First-principles data

Q: What does rVV10 give for Si substituting for Ga in In5GaSe3S3 [P3m1] (1 in 4) (remark: doubtful)?
A: The substitutional energy is 1.59 eV.

Q: What does GGA-PBEsol give for Mo1 V9 W1 [Cm]?
A: The electronic density of states near the Fermi level (within about 0.4 eV) is 1.366 states/eV per atom and the energy of mixing ΔE_mix (reference states: V9Mo2 and V9W2, both in space group C2/m) is 0.838 meV/atom.

Task: estimate the HSE06 result for the (100) surface of beta-lead dioxide [P4_2/mnm] (7.5 Å film).
Answer: calculated direct band gap 1.646 eV

Task: estimate the HSE06 result for tungsten on the molybdenum site (WMo) (site 1 of 3) in Mo3 N4 Ti5 [Pmm2] (1 in 6).
Answer: electronic density of states near the Fermi level (within about 0.4 eV) 0.371 states/eV per atom

Task: estimate the r²SCAN result for the (001) surface of LaGa3 [C2/m] (20.8 Å film).
Answer: average nearest-neighbor distance ⟨dNN⟩ 2.709 Å, geometric slab thickness excluding atomic radii 19.79 Å and shortest nearest-neighbor distance 2.476 Å

Task: estimate the LDA+SOC result for a neutral hafnium monovacancy (VHf) in Hf1 Ir2 Zn1 [Fm-3m] (32-atom cell, from the pure elements) (remark: doubtful: it includes the strain energy of another functional's geometry).
Answer: formation enthalpy 5.78 eV

Task: estimate the HSE06 result for TiCrC [R3m] (remark: doubtful: it includes the strain energy of another functional's geometry).
Answer: ΔHf -0.02 eV atom⁻¹

Q: What does r2SCAN+D3(BJ) give for neutral interstitial nitrogen (N_i) in As2 Ga7 N2 P3 [P1] (28-atom cell)?
A: The total magnetization of the cell is 1 μB and the maximum local spin moment is 0.159 μB.

Q: What does TM give for B2 PdAl?
A: The electronic density of states near the Fermi level (within about 0.4 eV) is 0.343 states/eV per atom.

Task: estimate the GGA-PBEsol result for Fe1 La1 Sn3 [I4mm].
Answer: ΔHf -0.44 eV atom⁻¹

Task: estimate the HISS result for a neutral nitrogen monovacancy (VN) in N1 Si3 Zr5 [P-31m] (54-atom cell).
Answer: electronic density of states near the Fermi level (within about 0.4 eV) 0.341 states/eV per atom

Task: estimate the HISS result for a neutral hydrogen monovacancy (VH) in a sheet of Br1 H1 I1 Y1 (36-atom cell) (remark: doubtful).
Answer: CBM depth below vacuum 3.02 eV